Computed values

Mn on the Zn site (Mn_Zn) in MgO2Zn (space group No. 156) (1 in 9) was studied in DFT (PBEsol) (remark: doubtful), where its substitution energy equals 0.51 eV.

The (10-10) surface plane of lithium hexafluorostannate (space group No. 162) (17.5 Å film) was studied in DFT (PBEsol), where its EA equals 3.44 eV.

A neutral Sb vacancy (next to 4 Se and 2 Te) in BiSb3Se3Te3 (space group P1) (30-atom cell) was studied in r2SCAN+D3(BJ), where its average nearest-neighbor outward relaxation at the defect site equals 0.099 angstrom and its maximum atomic displacement in the host lattice equals 0.558 angstrom.

The (11-20) surface plane of Al4LaTi (space group No. 191) (6.7 Å film) was studied in DFT (r2SCAN), where its surface energy equals 1.16 J/m².

A 2D slab of bulk Janus 3R-MoSSe (2 layers) was studied in DFT (LDA) (remark: doubtful), where its EA equals 4.91 eV.

Within DFT (PBE), AlN8Sc6Y (space group No. 12) is found to have an a-axis lattice constant of 10.12 angstrom, a cell parameter along the b axis of 4.566 angstrom and a c of 8.979 angstrom.

A sheet of In5GaTe4Se2 was studied in AM05, where its alloy formation energy referenced to the corresponding In5GaSe6 and In5GaTe6 sheets equals 2.373 meV/atom.

Within mBJ, AlInN4Sc2 (space group No. 25) is found to have an effective mass of electrons of 0.69 m_0.

In on the Zr site (In_Zr) in scheelite-type zirconium(IV) silicate (12.5% In) was studied in DFT (PBE) (remark: doubtful: the moment doesn't fit the electron count, so bands are partly filled on this k-mesh), where its total magnetic moment per cell equals 0.555 Bohr magnetons and its maximum spin magnetic moment on a single atom equals 0.031 Bohr magnetons.

A neutral vacancy on the Ga sublattice (V_Ga) (site 1 of 2) in AlGa2InO6 (space group No. 146) (40-atom cell) was studied in WC, where its total magnetic moment per cell equals 3 Bohr magnetons and its maximum spin magnetic moment on a single atom equals 0.365 Bohr magnetons.

Within DFT (PBEsol), CoNiCu (space group Imm2) is found to have an a-axis lattice constant of 2.459 angstrom, a cell parameter along the b axis of 3.520 angstrom, a c of 7.412 angstrom, a D_calc of 9.378 g/cm³, an average nearest-neighbor distance ⟨dNN⟩ of 2.450 angstrom and a min. internuclear distance of 2.450 angstrom.

Within DFT (PBEsol), the (100) surface plane of FeB-type titanium monosilicide (space group No. 62) (9.8 Å film) is found to have an electronic DOS in a window of about ±0.2 eV centered on the Fermi energy of 0.584 states/eV per atom.